Computed values

compound & symmetry & case & functional & remark & highest zone-center phonon frequency [cm-1] \\
\hline
BaSrO$_{2}$ & P4/mmm & - & MACE-MPA-0 (machine-learned potential) & without LO-TO splitting & 261 \\
MgCdS2 & R3m & +1.5% biaxial strain in the (10-10) plane & PBEsol & without LO-TO splitting & 325 \\